Calculated properties

monoclinic ordered MgGe₀.₅Si₀.₅O₃ (Cc)
functional: DFT-r2SCAN
hole mass (harmonic mean over directions): 3.746 m_e

monoclinic Sc₅In₂N₇ (C2/m), (001) plane strained biaxially by -0.75%
functional: DFT-PBEsol
calculated band gap: 0.79 eV